Computed values

* HfO₂ (hafnium oxide) [Pca2₁, no. 29], Mg(Hf)–Mg(Hf), charge -1, spin 1/2, about C1 symmetry, nucleus: Mg with 7 O at 1.95 to 2.35 Å, part of the defect, 2.06 Å from the atom with the most spin: PBEsol on HSE06 geometries (remark: this charge is never the stable one; the electron may be partly the host's own) net spin on the atom (in its Voronoi cell) 0.000 electrons